compound	case	functional	remark	log10 of the rate constant of crossing the barrier in s⁻¹ (from the adsorbed state, 100 °C)	log10 of the rate constant of crossing the barrier in s⁻¹ (from the adsorbed state, 200 °C)	log10 of the rate constant of crossing the barrier in s⁻¹ (from the adsorbed state, 300 °C)	log10 of the rate constant of crossing the barrier in s⁻¹ (from the adsorbed state, 400 °C)
β-Si3N4(0001) functionalized with 6.0 NH2 and 6.0 NH per square nanometer	reaction N-H* + ScCp3 → N-Sc(C5H5)2* + CpH (first ligand exchange), simulation cell of area 1.50 nm²	transition-state theory on HSE06-D3(BJ)//r²SCAN+rVV10	r2SCAN+rVV10 missed its lab check on barriers	-7.4	-3.2	-0.4	1.6